Sn$_{3}$NO$_{4}$F$_{3}$ (space group R3, rhombohedral), at 10 GPa / DFT-LDA / volume: 12.4 Å³/atom
CeNaS$_{2}$ (space group R$\bar{3}$m, rhombohedral) / HSE03 / volume: 25.0 Å³/atom
BiSbSe$_{3}$ (space group Pmn2$_{1}$, orthorhombic) / BEEF-vdW / calculated band gap: 0.78 eV
NaCsGe$_{2}$F$_{6}$ (space group Pm, monoclinic) / DFT-LDA / electron effective mass m*: 0.86 m0
V5Zn (space group Cmmm) / PET-MAD-S 1.6 (machine-learned potential) / VRH shear modulus G: 42.49 GPa / E$_{VRH}$: 116.3 GPa / ν (Hill average): 0.368 / polycrystalline longitudinal elastic wave velocity v$_{l}$: 5.535 km s⁻¹ / polycrystalline transverse sound velocity: 2.528 km s⁻¹ / elastic Debye temperature θ$_{D}$: 357.8 K
TiRu3C (space group Pm-3m), on the lattice of ZrRu3C / HSE / frequency of the lowest Γ-point optical mode (negative values denote imaginary frequencies): 30.57 cm-1
PtS2Cl2 (space group C2/m), +2.4% uniaxial strain along [010] / HSE06+D3 / frequency of the lowest Γ-point optical mode (negative values denote imaginary frequencies): 100.5 cm-1
Ba$_{4}$SeS$_{2}$Te (space group Pmmm, orthorhombic) / MACE-MPA-0 (machine-learned potential) / polycrystalline transverse sound velocity: 2.253 km s⁻¹ / elastic Debye temperature θ$_{D}$: 223.1 K